crystal	system	method	remark	adsorption energy (negative if bound) [eV]
CF2 adsorbed on Si(111), with one H on each top Si atom	coverage 0.87 per nm², intact	ωB97M-V//r²SCAN+rVV10	not checked against measurements; at best metastable, as a reacted form is lower in r2SCAN+rVV10	-0.12